{"formula": "F12 Li1 Mg4 Rh1", "sg": "Cmm2", "xc": "DFT-HSE06", "theoretical band gap E_g [eV]": 3.26}
{"formula": "Ge1 Si3 Ti2", "sg": "Pmma", "xc": "DFT-r2SCAN", "orientationally averaged coefficient of linear thermal expansion α_L at 300 K from fully quasiharmonic r²SCAN calculations [ppm/K]": 10.4, "absolute ratio of negative- to positive-Grüneisen mode contributions to thermal expansion at 300 K, calculated with r²SCAN [%]": 0.00}